Simulation summary

Formula, Symmetry, System, Theory, Result
cubic MgScIrNi, F-43m, "Au incorporated on the Ir sublattice, 1 in 8", N12, N(E) within ~0.4 eV of EF 0.483 states/eV per atom
trigonal Hf2Ni3CuAl2, P3m1, "Fe incorporated on the Ni sublattice (next to 3 Al, 1 Cu, 4 Hf and 3 Ni), 8.33% Fe", HSE06, N(E) within ~0.4 eV of EF 0.381 states/eV per atom
tetragonal NbRh, P4/mmm, "Pb incorporated on the Nb sublattice, 1 in 16", r2SCAN+rVV10, N(E) within ~0.4 eV of EF 0.769 states/eV per atom
tetragonal Pt5Pd, P4/mmm, "neutral B interstitial, 24-atom cell", GAM, N(E) within ~0.4 eV of EF 1.463 states/eV per atom
Ta5CdSe12, P31m, far pair, HSE06+D3(BJ), N(E) within ~0.4 eV of EF 0.395 states/eV per atom
A15 Mo3Sn, Pm-3n, "Hf substituting for Mo, 1 in 24", HSE06, N(E) within ~0.4 eV of EF 0.444 states/eV per atom
trigonal Pd2In3, P-3m1, "Pb incorporated on the In sublattice (6-fold site), 11.1% Pb", optB88-vdW, N(E) within ~0.4 eV of EF 0.306 states/eV per atom
orthorhombic CoPd2Ni, Cmmm, "Mn incorporated on the Ni sublattice, 1 in 8", r2SCAN, N(E) within ~0.4 eV of EF 0.850 states/eV per atom; spin polarization near EF -67.49 %; net spin magnetisation per cell 32.01 μB; maximum local spin moment 4.039 μB